| Formula | Symmetry | System | Method | Remark | Result |
|---|---|---|---|---|---|
| ordered K₀.₂Na₀.₈I | #139 | (110) facet, 9.8 Å thick film | HSEsol | - | IP 6.5 eV |
| Hg2Zn3S2Te3 | Imm2 | (010) surface, 6.4 Å film | DFT-r2SCAN | - | IP 4.9 eV |
| Se₂SnTe₂Ti | #10 | 2D slab, thickness 1 layer | r2SCAN+rVV10 | doubtful | vacuum work function 5.5 eV |
| AgSnZnZr | #47 | - | DFT-r2SCAN | - | unit-cell parameter a 4.113 angstrom; lattice constant b 4.228 angstrom; c lattice constant 4.388 angstrom |
| Ca₅NbO₆ | #12 | - | DFT-r2SCAN | - | V/N 13 Å3/atom |
| PPd₂ | #225 | (111) facet, 9.8 Å thick film | DFT-HSE06 | - | vacuum work function 4.4 eV |
| delafossite CuO₂Sm | - | (11-20) facet, 3.6 Å thick film | MACE-MPA-0 (machine-learned potential) | - | specific surface energy 0.7 J/m² |
| SnV₃ | #123 | neutral vanadium vacancy (site 1 of 2), 32-atom host supercell | DFT-r2SCAN | - | electronic density of states near the Fermi level (within about 0.4 eV) 0.902 states/eV per atom |
| 2H-S₂Ta | #194 | 2D slab, 3-layer slab | rev-vdW-DF2 | - | cleavage energy 0.4 J/m² |
| IrPtCuAl | F-43m | - | DFT-r2SCAN | - | unit-cell parameter a 5.986 angstrom |
| B₂GaP₃ | #8 | neutral O in an interstitial position, 24-atom simulation cell, with respect to the elemental phases | SOGGA | - | energy of formation -1.7 eV |
| SrSbS2I | P21/m | - | PET-OMat-S (machine-learned potential) | - | enthalpy of formation -1.1 eV per atom |
| Co₂Ir | #12 | (001) facet, 5.8 Å thick film | PBEsol+DMFT | - | computed electronic band gap 0.0 eV |
| MoV₃W₃ | #2 | (001) facet, 12.1 Å thick film | DFT-PBEsol | - | vacuum work function 4.2 eV |
| AlBa₃O₉Sn₂ | #164 | neutral interstitial Al, 30-atom host supercell | r2SCAN+rVV10 | - | electronic density of states near the Fermi level (within about 0.4 eV) 0.048 states/eV per atom |
| Ag₂HgS₃SeSi | #8 | Al-for-Si substitution, 1 in every 4 substituted | DFT-HSE06 | - | computed widest DOS gap near the Fermi level E_F 1.390 eV; computed ε(lowest unoccupied) − ε(highest occupied) 0.000 eV |
| Mo₄S₅Se₂Te | - | 2D slab | r2SCAN+rVV10 | doubtful | EA 3.8 eV |
| Hf₂MnRh | #123 | (110) facet, 6.7 Å thick film | DFT-r2SCAN | - | computed electronic band gap 0.0 eV |
| Al₄Ru₅W | #123 | (101) facet, 11.7 Å thick film | DFT (LDA) | - | vacuum work function 4.3 eV |
| Ir₂Ta | #141 | (001) facet, 12.0 Å thick film | DFT-r2SCAN | - | mean NN distance 2.721 angstrom; distance between the top and bottom atomic planes of the slab 9.857 angstrom; smallest interatomic separation 2.705 angstrom |
| SiGe | R3 | Co substituting for Si (site 3 of 4), 1 in 24 | AM05 | doubtful: the moment doesn't fit the electron count, so bands are partly filled on this k-mesh | total spin moment per cell 0.748 Bohr magnetons; largest single-site spin moment (m_max) 0.493 Bohr magnetons |
| NbTi₂Zn | #139 | - | r2SCAN+rVV10+SOC | - | electronic density of states near the Fermi level (within about 0.4 eV) 0.945 states/eV per atom |
| Ba2ZnIn | Fm-3m | - | DFT-r2SCAN | - | enthalpy of formation -0.3 eV per atom |
| Nb6Cu7 | R-3m | (10-11) surface, 8.4 Å film | DFT-r2SCAN | - | electronic density of states near the Fermi level (within about 0.2 eV) 0.836 states/eV per atom |
| Hf₂S₅SeTi | - | 2D slab | DFT-HSE06 | - | EA 5.2 eV |
| AlNi₃ | #59 | (100) facet, 8.1 Å thick film | DFT-r2SCAN | - | electronic density of states near the Fermi level (within about 0.2 eV) 1.331 states/eV per atom |
| InCu3Ga4O8 | Pmm2 | Zn substituting for Ga (site 1 of 2), 1 in 8 | DFT (LDA) | - | computed ε(lowest unoccupied) − ε(highest occupied) 0.000 eV |
| Cl₂O₂Pb₂Zn | #12 | - | DFT (LDA) | - | electron effective mass m* 0.43 m_0 |
| Sb2AsS2 | C2/m | Be substituting for As, 1 in 6 | r2SCAN+D3(BJ) | - | unit-cell parameter a 10.82 angstrom; lattice constant b 3.959 angstrom; c lattice constant 12.36 angstrom; average nearest-neighbor distance at the 3-coordinate dopant site 2.350 angstrom; lattice volume change on a per-atom basis -0.829 % |
| MAX-phase GaNTi₂ | - | Sb-for-Ti substitution, 1 in every 16 substituted | DFT-r2SCAN | - | electronic density of states near the Fermi level (within about 0.4 eV) 0.443 states/eV per atom |
| Au₇Pd₅ | - | slab cut parallel to the (100) plane, approximately 13 Å in thickness, {10-12}-oriented in the parent hexagonal frame, silver in place of the outermost gold | HISS | - | electronic density of states near the Fermi level (within about 0.2 eV) 0.252 states/eV per atom |
| CdGeK₂Se₄ | #82 | - | PET-OMat-S (machine-learned potential) | - | enthalpy of formation -0.8 eV per atom |